Simulation summary

r2SCAN on HSE06 geometries run on monoclinic HfO2, O-site Te (Te_O), charge -1, spin 1/2, on the O site with 3 Hf at a mean 2.08 Å, about C1 symmetry, nucleus: Te with 4 Hf at 2.58 to 2.91 Å and 4 O at 2.68 to 2.95 Å, part of the defect, 2.58 Å from the atom with the most spin finished: net spin on the atom (in its Voronoi cell) = 0.010 electrons